IrO₆Sr₂Ta (space group C2/m) | r2SCAN meta-GGA | nearest neighbours (Ta–O): 1.97 Å | nearest neighbours (Ir–O): 2.04 Å | nearest neighbours (Sr–O): 2.54 Å
AuBiCaPd (space group F4̄3m) | r2SCAN meta-GGA | nearest neighbours (Ca–Au): 3.04 Å | nearest neighbours (Ca–Pd): 3.04 Å | nearest neighbours (Pd–Bi): 3.04 Å
FrH2AsO4 (space group Fdd2) | r2SCAN meta-GGA | nearest neighbours (H–O): 1.02 Å | nearest neighbours (As–O): 1.66 Å | nearest neighbours (Fr–O): 3.13 Å
CaAuSi (space group P-6m2) | r2SCAN meta-GGA | nearest neighbours (Au–Si): 2.45 Å | nearest neighbours (Ca–Au): 3.23 Å
C₆H₂₄F₆N₂O₂Sn (space group C2/m) | r2SCAN+rVV10 | nearest neighbours (H–O): 0.98 Å | nearest neighbours (N–H): 1.05 Å | nearest neighbours (H–C): 1.09 Å | nearest neighbours (H–F): 1.72 Å | nearest neighbours (Sn–F): 1.96 Å
CoIr₂Te₆ (space group C2/m) | r2SCAN meta-GGA | nearest neighbours (Co–Te): 2.57 Å | nearest neighbours (Ir–Te): 2.62 Å
La5BiS4 (space group I4/mmm) | r2SCAN+rVV10 | nearest neighbours (La–S): 2.88 Å | nearest neighbours (La–Bi): 3.03 Å
BiSr₅Zn₂ (space group I4/mcm) | r2SCAN meta-GGA | nearest neighbours (Zn–Zn): 2.59 Å | nearest neighbours (Sr–Zn): 3.36 Å | nearest neighbours (Sr–Bi): 3.58 Å
AgAuZn (space group P6₃/mmc) | r2SCAN meta-GGA | nearest neighbours (Au–Zn): 2.59 Å | nearest neighbours (Ag–Ag): 2.81 Å
AgBr₆PuRb (space group P3̄1c) | r2SCAN+U | nearest neighbours (Pu–Br): 2.78 Å | nearest neighbours (Ag–Br): 2.88 Å | nearest neighbours (Rb–Br): 3.44 Å
Ga₂LaRh (space group P2₁/m) | r2SCAN meta-GGA | nearest neighbours (Rh–Ga): 2.61 Å | nearest neighbours (La–Rh): 2.79 Å
AgAlIrLa₂ (space group P2₁/m) | r2SCAN meta-GGA | nearest neighbours (Ir–Al): 2.48 Å | nearest neighbours (Ag–Al): 2.71 Å | nearest neighbours (La–Ir): 2.92 Å
Fe₂Si (diiron silicide) (space group Pnma) | r2SCAN meta-GGA | nearest neighbours (Fe–Si): 2.35 Å | nearest neighbours (Fe–Fe): 2.44 Å
YAlO₃ (yttrium orthoaluminate) (space group Cmcm) | r2SCAN meta-GGA | nearest neighbours (Al–O): 1.73 Å | nearest neighbours (Y–O): 2.23 Å
CoFe (space group Cmmm) | r2SCAN meta-GGA | nearest neighbours (Co–Co): 2.45 Å | nearest neighbours (Fe–Co): 2.45 Å
Dy₂Rb₃S₆Sm (space group C2/m) | r2SCAN+rVV10 | nearest neighbours (Dy–S): 2.76 Å | nearest neighbours (Sm–S): 2.81 Å | nearest neighbours (Rb–S): 3.28 Å